Simulation summary

formula; symmetry; functional; volume [Å³ per atom]
Li2SiSeS2; Cc; SevenNet-l3i5 (machine-learned potential); 21.4
Mg2C; Fm-3m; r²SCAN+D4; 13.2
AgNS3; R3m; r2SCAN; 20.0
CuAl3Ga2O8; Imm2; PBEsol; 9.7